{"formula": "Hg2O2Rb", "sg": "P-1", "xc": "HSE", "theoretical minimum direct energy gap [eV]": 2.78, "theoretical band gap in the presence of spin-orbit coupling [eV]": 2.53, "theoretical spin-orbit-corrected direct band-gap energy [eV]": 2.77}
{"formula": "C13H14N4O4", "sg": "P-1", "xc": "r2SCAN+rVV10", "E_hull [meV/atom]": 256, "crystal binding energy relative to isolated atoms [eV per atom]": 4.89, "density ρ [g/cm³]": 1.53}
{"formula": "K2N3", "sg": "Fdd2", "xc": "r2SCAN+rVV10", "average Bader charge of K [e]": 0.48, "average Bader charge of N [e]": -0.32}
{"formula": "AcCuZnP2", "sg": "P3m1", "xc": "r2SCAN shifted to the HSE06 gap", "theoretical absorption onset relative to the band gap [eV]": 0.85, "direct-transition absorption onset at α = 10 × 10⁴ cm⁻¹ [eV]": 1.74, "α at 589 nm (direct transitions only) [per μm]": 35, "theoretical maximum power conversion efficiency of a 0.5 μm thick solar cell from direct absorption [%]": 9.2}
{"formula": "AuPd8Pt3", "sg": "P-1", "xc": "r²SCAN", "site-projected magnetic moment of Au [μB]": 0.06}
{"formula": "ZrSbH", "sg": "P-6m2", "xc": "r²SCAN", "4d-projected electron count per Zr site in the occupied bands": 3.1, "centroid of the occupied Zr 4d PDOS (E_F = 0) [eV]": -3.06, "5s-projected electron count per Sb site in the occupied bands": 1.5, "centroid of the occupied Sb 5s PDOS (E_F = 0) [eV]": -9.77, "5p-projected electron count per Sb site in the occupied bands": 3.6, "centroid of the occupied Sb 5p PDOS (E_F = 0) [eV]": -2.87}
{"formula": "AgF6HfNa", "sg": "P-31c", "xc": "r²SCAN", "theoretical energy gap [eV]": 3.64}
{"formula": "Sc5Mo2C7", "sg": "Cmmm", "xc": "r²SCAN", "mean interband ε″ (800–2500 nm)": 18}